{"formula": "polar orthorhombic (Pca21) ZrO2 with Pb on 9.38% of the cation sites and compensating vacancies on 4.69% of the O sites", "case": "stress-free, one quasi-random Zr29Pb3O61 cell", "xc": "GGA-PBEsol", "remark": "not checked against measurements", "mean optical permittivity": 5.68}
{"formula": "the Σ5 (210)[001] symmetric tilt grain boundary in fcc Cu", "case": "pulled along its normal at 0 K with the lateral lattice held, 30-site bicrystal 3.6 Å across at its narrowest with boundaries 12 Å apart, 520 eV cutoff, strain counted from the clean bicrystal's length, tension positive", "xc": "RPBE", "normal stress (at 0% strain) [GPa]": -0.1, "normal stress (at 3% strain) [GPa]": 3.8, "normal stress (at 6% strain) [GPa]": 7.2, "normal stress (at 9% strain) [GPa]": 9.7, "normal stress (at 12% strain) [GPa]": 11.8, "normal stress (at 15% strain) [GPa]": 13.5}
{"formula": "CH2CHCC adsorbed on Al-terminated Al3Ta(110)", "xc": "r2SCAN+rVV10//rev-vdW-DF2", "remark": "the same calculation in rev-vdW-DF2 missed its lab check", "formation energy (against CH4(g) and H2(g)) [eV]": 5.66}
{"formula": "4H-carborundum", "case": "Cl at an interstitial site", "xc": "r²SCAN", "distance from the Cl atom to its nearest neighbour, C (charge +1) [Å]": 1.68, "distance from the Cl atom to its nearest neighbour, C (charge 0) [Å]": 1.68, "distance from the Cl atom to its nearest neighbour, C (charge -1) [Å]": 1.70}
{"formula": "N on O's site in amorphous In-Zn oxide (In:Zn = 2:1)", "case": "at an O site originally bonded to In at 2.05 Å, In at 2.10 Å, In at 2.20 Å, In at 2.34 Å, Fermi level at the conduction band minimum, against ½N2 and ½O2", "xc": "HISS", "remark": "a learned potential made the glass; not checked against measurements, and a related check on crystals missed; one site in one model", "formation energy (charge +1) [eV]": 5.33, "formation energy (charge -1) [eV]": 5.18}
{"formula": "electron-impact ion-pair formation from gas-phase SnF₄(C₂H₄) producing SnF₄⁻ and C₂H₄⁺", "xc": "PBE0-D3(BJ)//ωB97X-D3(BJ)", "remark": "not checked against measurements", "thermochemical threshold energy at 0 K [eV]": 8.08}
{"formula": "amorphous indium gallium zinc oxide with an atomic ratio of In:Ga:Zn = 2:1:1", "case": "In atom (bonded to 6 O; 3.43 Å from the defect) at an O vacancy holding two H (charge 0; as two H on metals; the missing O was bonded to 1 In, 1 Ga and 2 Zn; nearest metals In at 1.9 Å, Ga at 2.0 Å, Zn at 2.1 Å, Zn at 2.2 Å and Zn at 3.6 Å)", "xc": "r²SCAN", "remark": "not checked against measurements; a learned potential made the glass; with the core hole its sign may differ", "initial-state In 1s binding-energy shift (relative to its element's mean in the defect-free film) [eV]": -0.67, "initial-state In 1s binding-energy shift (relative to the same atom without the defect) [eV]": 0.07}
{"formula": "regular Si-Si bond near the Si₄O₅N₂/Si(001) interface", "case": "0.1 Å into the amorphous Si4O5N2 from interface 2, total charge 0, reaction: Si-Si + HF → Si-F + H-Si", "xc": "RPBE + transition-state theory with a kT/h prefactor", "remark": "one path at one site in one model; not checked against measurements", "log10 of the zero-point-corrected reverse rate per second (at 125 °C)": 4.7, "log10 of the zero-point-corrected reverse rate per second (at 400 °C)": 8.3}
{"formula": "isolated AlN(10-10) slab of 6 cation planes built from the P6_3mc wurtzite phase", "case": "bare slab, in-plane cell relaxed, areas from the unrelaxed cell", "xc": "r2SCAN+rVV10", "remark": "this method missed its lab check", "change from the bulk in the spacing between cation layers 1 and 2 (counted from the surface, mean of both faces) [%]": -3.1, "change from the bulk in the spacing between cation layers 2 and 3 (counted from the surface, mean of both faces) [%]": -0.8, "change from the bulk in the spacing between cation layers 3 and 4 (counted from the surface, mean of both faces) [%]": -0.5}
{"formula": "gas-phase dissociative electron attachment e⁻ + GaMe2(O2CH) → GaMe2 + O2CH⁻", "xc": "B2GP-PLYP-D3(BJ)//ωB97X-D3(BJ)", "remark": "not checked against measurements", "thermochemical threshold energy at 0 K [eV]": 1.64}
{"formula": "ring-closed CCHCHCHCHCH adsorbed on the aluminum-terminated (100) face of RuAl", "xc": "optB88-vdW//rev-vdW-DF2", "remark": "the same calculation in rev-vdW-DF2 missed its lab check", "formation energy (against CH4(g) and H2(g)) [eV]": 5.91}
{"formula": "SiH* → H* + Si* on Si-terminated tetragonal WSi₂(112)", "xc": "optB88-vdW//rev-vdW-DF2", "remark": "the same calculation in rev-vdW-DF2 missed its lab check", "activation barrier from the adsorbed reactant [eV]": 0.35}
{"formula": "clean TiN(100) surface", "case": "(1-ethyl-1,4-cyclohexadiene)(ethylbenzene)ruthenium adsorbed on a full inhibitor layer of ethanol (bound by EtOH → C2H5O* + ½ H2; 6.7 per nm²), cell footprint 1.78 nm², gas pressure set to 10 Pa", "xc": "transition-state theory on rev-vdW-DF2//r2SCAN+rVV10", "remark": "not checked against measurements; its electronic state is in doubt; with estimated vibrations", "log10 of the equilibrium fractional coverage by the intact molecule, ignoring reactions (250 °C)": -10.9}
{"formula": "gas-phase reaction Mg(NHtBu)2 → Mg(NHtBu) + NHtBu", "xc": "PBE0-D3(BJ)", "Mg-N distance to the leaving ligand in the reactant [Å]": 1.898, "total Wiberg-Mayer bond order to the leaving ligand": 0.42, "relaxed force constant of the bond that breaks [N/m]": 262, "Bader charge on the leaving ligand in the reactant [e]": -0.84, "electronic dissociation energy to unrelaxed fragments [kJ/mol]": 319}
{"formula": "gas-phase reaction GeCpCl3 → GeCpCl2 + Cl", "xc": "a collision-limit estimate on r2SCAN-D4//PBE0-D3(BJ)", "remark": "not checked against measurements", "log10 of an upper bound on the high-pressure rate constant in s⁻¹ (200 °C)": -23.2, "log10 of an upper bound on the high-pressure rate constant in s⁻¹ (300 °C)": -16.1, "log10 of an upper bound on the high-pressure rate constant in s⁻¹ (400 °C)": -11.1}
{"formula": "ZnInGaO4", "sg": "R3m", "case": "B on Zn's site", "xc": "HSE06 + a hydrogenic model with r2SCAN's band mass", "remark": "the host's gap may be too narrow; this method missed its lab check", "transition level above valence band (+1/0) [eV]": 3.01, "transition level below conduction band (+1/0) [eV]": 0.03}
{"formula": "first transition state in the aqueous cleavage of the Hf-O bond of Hf(OH)3-OZr(OH)3 (a cluster model of doped or mixed HfO2) by H2O2 (keeping its O-O bond)", "case": "3 further explicit waters, etchant at 1 mol/L, a path on which the metal first binds the new group; at this point: Hf-O forms", "xc": "B3LYP-D4/C-PCM", "Hf-O distance (bond to the leaving group) [Å]": 2.218, "magnitude of the imaginary frequency [cm-1]": 57, "Hf-O distance (forming bond) [Å]": 3.331, "angle between the forming bond and the bond to the leaving group [degrees]": 89}
{"formula": "hydroxylated α-cristobalite SiO₂(101) with 4.9 single silanols per nm²", "case": "reaction O-MoCl4* + AlHMe2 → O-MoHCl3* + AlMe2Cl (ligand swap with a co-reactant; following O-H* + MoCl5 → O-MoCl4* + HCl; the grafted Mo is bonded to one O of the surface), 1.63 nm² surface cell", "xc": "transition-state theory on RPBE//r2SCAN+rVV10", "remark": "not checked against measurements; a lower path may exist; the products lie above the transition state", "log10 of the rate constant of crossing the barrier in s⁻¹ (from the adsorbed state, 100 °C)": 10.6, "log10 of the rate constant of crossing the barrier in s⁻¹ (from the adsorbed state, 200 °C)": 10.9, "log10 of the rate constant of crossing the barrier in s⁻¹ (from the adsorbed state, 300 °C)": 11.2, "log10 of the rate constant of crossing the barrier in s⁻¹ (from the adsorbed state, 400 °C)": 11.4}
{"formula": "Ni(tmeda) adsorbed on Ni-terminated δ-Ni2Si(100) (axes b < a < c)", "case": "tmeda: tetramethylethylenediamine", "xc": "rev-vdW-DF2", "remark": "this method missed its lab check", "formation energy (against Ni(s), CH4(g), NH3(g) and H2(g)) [eV]": 3.28}
{"formula": "gas-phase dissociative electron attachment e⁻ + tBuI → tBu + I⁻", "case": "parent molecule: tert-butyl iodide", "xc": "CCSD(T)//ωB97X-D3(BJ)", "remark": "not checked against measurements", "thermochemical threshold energy at 0 K [eV]": -0.64}
{"formula": "clean W(110)", "case": "Mo(CO)6 adsorbed on a full inhibitor layer of acetic acid (bound by AcOH → C2H3O2* + ½ H2; 7.4 per nm²), 1.48 nm² supercell", "xc": "r2SCAN+rVV10", "remark": "not checked against measurements", "molecular adsorption energy (negative if bound) [eV]": -0.39}
{"formula": "amorphous SiOCN with 11% H (modelled as Si40O40N18C10H14)", "case": "reaction Si-O + NH3 → Si-NH2 + H-O of one molecule with one Si-O bond, at one 1.63 Å bond picked as typical, with the attacked Si bonded to 1 O, 2 N and 1 C, and the leaving O to 2 Si at an angle of 114° to the bond", "xc": "rev-vdW-DF2 on r2SCAN+rVV10 geometries", "remark": "not checked against measurements; the glass is a bond-switching model", "energy of the molecule beside the bond before it reacts (relative to the free gas and the empty glass) [eV]": -0.70}
{"formula": "substitutional O on the B site next to V_N in suspended monolayer h-BN", "xc": "HSE", "remark": "an unsure charge correction; such values missed their lab check", "transition level above valence band (-1/-2) [eV]": 6.63, "transition level relative to the vacuum level (-1/-2) [eV]": 0.06}
{"formula": "the gas-phase dissociative electron attachment e⁻ + La(OMe) → La + OCH3⁻", "xc": "B2GP-PLYP-D3(BJ)//ωB97X-D3(BJ)", "remark": "not checked against measurements; spin-contaminated; an atom's spin-orbit lowering may be too small", "thermochemical threshold energy at 0 K [eV]": 3.53}
{"formula": "bare GaN(10-10)", "case": "Si atom (in C4H12NSi; bonded to 2 C and N, and to N of the surface) of reacted SiMe3(NMe2) (split into C4H12NSi (on Ga and N) and CH3 (on Ga)), coverage 1.01 per nm²", "xc": "r2SCAN on r2SCAN+rVV10 geometries", "remark": "other products may be lower", "Bader charge of Si (ground state) [e]": 2.88, "Bader charge of Si (with the core hole, counting its charge) [e]": 2.24, "adsorbate's gain of Bader electrons with the core hole (which overstates the charge transfer)": 0.40}
{"formula": "freestanding (011)-oriented monoclinic HfO₂ (P21/c) thin film with a thickness of 10 cation layers", "case": "zero adsorbate coverage", "xc": "r2SCAN+rVV10", "remark": "not checked against measurements", "surface energy (mean of both faces) [J/m2]": 1.99, "energy relative to the bulk monoclinic (P21/c) phase [meV per cation]": 461.9, "magnitude of the difference between its faces' vacuum levels [eV]": 0.00}
{"formula": "gallium monoarsenide (GaAs)", "sg": "F-43m, #216", "case": "substitutional Si solute on the As site at a coherent (111) twin boundary, polar rotation twin boundary, defect charge -1, with respect to the same defect in the bulk on the lower-energy side", "xc": "HSE06 on r2SCAN geometries (VASP)", "remark": "not checked against measurements; uncertain by about 0.005 eV from the potential step across the fault", "site energy (1.2 Å from the fault's middle towards the cation face, in hexagonal stacking) [eV]": 0.018, "site energy (2.1 Å from the fault's middle towards the anion face, in cubic stacking) [eV]": 0.005, "site energy (4.5 Å from the fault's middle towards the cation face, in cubic stacking) [eV]": 0.000}
{"formula": "amorphous MoO₃ with 4.1 OH/nm² (model of the native oxide on Mo)", "case": "reaction O-H* + butanal → O-(butanal·H)*, 1.46 nm² supercell", "xc": "rev-vdW-DF2//r2SCAN+rVV10", "remark": "not checked against measurements; one patch of a glass that a learned potential made", "reaction energy (from the separated reactants to the adsorbed products, with the surface annealed) [eV]": -1.06}
{"formula": "pair of neutral Al and Zn atoms in vacuum", "case": "lowest electronic state found, relative to the separated-atom limit", "xc": "scalar-relativistic r2SCAN", "remark": "not checked against measurements", "interaction energy (1.1 Å apart) [eV]": 38.52, "interaction energy (1.2 Å apart) [eV]": 25.84, "interaction energy (1.3 Å apart) [eV]": 17.71, "interaction energy (1.4 Å apart) [eV]": 12.27, "interaction energy (1.5 Å apart) [eV]": 8.525, "interaction energy (1.6 Å apart) [eV]": 5.903}
{"formula": "near-interface regular oxygen atom, a-Al₂O₃ on a-InGaZn₄O₇", "case": "3.8 Å into the amorphous InGaZn4O7 from interface 2, total charge +1, reaction: among the atoms of O-H, a step that breaks Zn-O, Zn-O and O-H and forms Zn-O and O-H", "xc": "r²SCAN", "remark": "one path at one site in one model; not checked against measurements", "reaction energy (final less initial state) [eV]": 0.46}
{"formula": "diamond cubic Si", "sg": "Fd-3m", "case": "Al on Si's site next to B on Si's site, charge -1, spin 1/2, about C3v symmetry, nucleus: Si with 4 Si at 2.36 to 2.37 Å, 5.75 Å from the atom with the most spin, mean of 3 alike", "xc": "DD-PBE0 on HSE06 geometries", "remark": "probably depends on the cell's size", "net spin on the atom (in its Voronoi cell) [electrons]": 0.010}
{"formula": "Pt in place of one Ti atom 2.2 Å below the Ti(0001) surface", "xc": "rev-vdW-DF2", "remark": "this method missed its lab check on pure metals; magnetic, but relaxed without spin", "substitution energy (Pt taken from solid Pt, Ti returned to solid Ti) [eV]": -1.56, "segregation energy (from the like site 4.5 Å deep, negative if this site is favored) [eV]": 0.31}